Computed values

TlIn2I3 (P-3m1), (11-20) surface by r2SCAN+rVV10 -> specific surface energy 0.2 J m⁻²
ZnSiS3 (#20) by HSE -> theoretical bandgap 4.2 eV
KVW2S6 (P-62m), temperature: 300 by Boltzmann equation in PET-MAD, on a structure that the potential relaxed and DFT didn't -> coherence fraction κ_C/κ_L at 300 K (MLIP, BTE) 0.70 %, Γ_4ph/Γ_total of heat-carrying modes (300 K, BTE, ML potential) 6.8 %, phonon mean-free-path at a normalised accumulated thermal conductivity of 0.5 at 300 K (Peierls–Boltzmann equation, ML interatomic potential) 69.4 nm, κ_ph(300 K) along a from Boltzmann transport with a machine-learned force field 15.80 W/(m K), phononic thermal conductivity κ_ph parallel to the crystallographic b axis at 300 K from the BTE with a machine learning potential (MLP) 15.80 W/(m K), phonon thermal conductivity along the c axis at 300 K from the BTE with an ML potential 1.13 W/(m K)
Fe2TaSi (#225), double counting: fixed, bands: r2scan, kelvin: 600 by r2SCAN+DMFT at 600 K with a fixed double counting -> resistivity change with the assumed scattering rate scaled by 0.1 38 %, paramagnetic DMFT electronic thermal conductivity at 600 K 4.8 W/(m K)
8H-SiC by G0W0 from r2SCAN -> minimum vertical band gap from one-shot GW with spin-orbit coupling 4.79 eV, theoretical minimum direct gap minus fundamental gap from G0W0 with spin-orbit coupling 1.28 eV
Sc3S4 (Cmmm) by GGA-PBEsol -> electron-phonon resistivity at 300 K 21 μΩ cm
chalcopyrite LiAlTe2 by HSE -> theoretical direct band gap 3.08 eV
LiCu2Bi8Sb (P3m1) by r2SCAN+rVV10 -> K_0 35 GPa
Ta2W3Ge2Si8 (#5) by r2SCAN+rVV10 -> average volume per atom 14 A^3/atom
NiMo(BO3)2 (R-3), temperature: 300 by Boltzmann equation in r2SCAN+U -> average phonon linewidth-to-frequency ratio at 300 K from the Boltzmann transport equation with r2SCAN+U 0.91 %, relative contribution of phonon coherences to the lattice thermal conductivity at 300 K (BTE, r2SCAN+U) 1.37 %
Sr2Pt2Au (#71) by r²SCAN -> average volume per atom 24 A^3/atom
MgNi3B2 (#191) by r²SCAN -> G 97 GPa, Young's modulus 251 GPa